DFT results

CH2C(C)CHC adsorbed on the Ru (0001) facet | rev-vdW-DF2 | shortest bond from adsorbate C to surface Ru 1.99 Å | longest C-C bond length within the adsorbate 1.48 Å | C-H bond length within the adsorbate 1.09 Å